Calculated properties

Q: What does r2SCAN give for GeSnO4 (P21/m, monoclinic)?
A: The reciprocal of the direction-averaged inverse hole effective mass is 2.117 mₑ.

Q: What does PBEsol give for Y2TaNbO8 (P-4m2) (1 + 1 superlattice)?
A: The reciprocal of the direction-averaged inverse hole effective mass is 2.721 mₑ.

Q: What does PBEsol give for Ti6AlInC2 (P4/mmm, tetragonal) (periodic 1/1 multilayer)?
A: The atomic volume is 14.5 Å^3/atom.

Q: What does r2SCAN give for Ba4BiSb (I4mm, tetragonal) (periodic 1/1 multilayer)?
A: The DOS near EF (about ±0.4 eV) is 0.543 states/eV per atom.

Task: estimate the PBEsol result for Ga4P2AsSb (I-4, tetragonal).
Answer: calculated E_gap 0.69 eV

Q: What does rVV10 give for Ga4N2PAs (Pm, monoclinic)?
A: The DOS near EF (about ±0.4 eV) is 0.109 states/eV per atom.

Task: estimate the PBEsol result for Cd2Hg2SeSTe2 (Pmm2, orthorhombic) (periodic 2/2 multilayer).
Answer: formation enthalpy -0.30 eV atom⁻¹

Task: estimate the PET-OMat-S (machine-learned potential) result for Pb3CdS4 (R-3m, rhombohedral).
Answer: elastic tensor component C44 25.98 GPa, maximum phonon frequency at Γ (simulation cell) 235.8 cm-1, isotropic Poisson ratio (VRH) 0.341, longitudinal wave speed cL in a polycrystal 3.412 km s⁻¹, transverse acoustic velocity vT in polycrystalline form 1.678 km s⁻¹ and Debye temperature from elastic constants 190.8 K

Q: What does HSE06@PBE give for a nanosheet of PbSe (parallel-stacked bilayer, Pb on top of Se) (remark: doubtful)?
A: The ionisation energy is 6.64 eV.

Q: What does SevenNet-0 (machine-learned potential) give for Li2SrTaNbO7 (P4/mmm, tetragonal) (periodic 2/2 multilayer)?
A: The atomic volume is 12.3 Å^3/atom.

Q: What does MACE-MPA-0 (machine-learned potential) give for AgCuNiSn (Pm, monoclinic) (periodic 2/2 multilayer)?
A: The compression modulus is 99 GPa.

Q: What does PBEsol give for HfTiTa2N4 (Pmm2) (1 + 1 superlattice)?
A: The DOS near EF (about ±0.4 eV) is 0.404 states/eV per atom.

Q: What does PBE0@PBE give for HfSiO4 (P21/c)?
A: The calculated E_gap is 5.70 eV.
When HfSiO4 (amorphous) is measured, the band gap is 6.0 eV.

Task: estimate the PET-MAD-S 1.6 (machine-learned potential) result for Li2Ag3Au3 (P-6m2, hexagonal) (periodic 1/1 multilayer).
Answer: Debye temperature from elastic constants 177.6 K

Q: What does PBE give for GaSbAl2N2As2 (P3m1, trigonal) (periodic 1/1 multilayer)?
A: The DOS near EF (about ±0.4 eV) is 0.133 states/eV per atom.

Task: estimate the WC result for a nanosheet of PtSe2 (2L, parallel orientation, Se eclipsing Se).
Answer: electron affinity χ 4.51 eV

Task: estimate the PBE result for MgPb2ZnTe4 (Cm, monoclinic).
Answer: reciprocal of the direction-averaged inverse hole effective mass 0.678 mₑ

Q: What does PBE+D3(BJ) give for a nanosheet of InGaSeTe (double layer, 180° relative rotation, Te facing a hollow of the other layer)?
A: The interlayer binding energy of the bilayer is 0.307 J/m^2.

Task: estimate the PBEsol result for WCo2Al (P4/mmm, tetragonal).
Answer: DOS near EF (about ±0.4 eV) 1.044 states/eV per atom

Q: What does PET-OMat-S (machine-learned potential) give for Fe2Co2PdPtNi2 (Pmmm, orthorhombic) (periodic 2/2 multilayer)?
A: The atomic volume is 12.3 Å^3/atom.

Q: What does LDA give for MoWO6 (P4mm) (1 + 1 superlattice)?
A: The atomic volume is 13.6 Å^3/atom.

Task: estimate the revPBE result for a sheet of InS (two layers, parallel, S over S).
Answer: ionisation energy 6.12 eV

Q: What does rSCAN give for InAlAsBi (Pmm2, orthorhombic) (remark: doubtful: it includes the strain energy of another functional's geometry)?
A: The formation enthalpy is -0.20 eV atom⁻¹.

Q: What does PBE+D3(BJ) give for a sheet of In2SeS (two layers, parallel, S over Se)?
A: The interlayer binding energy of the bilayer is 0.187 J/m^2.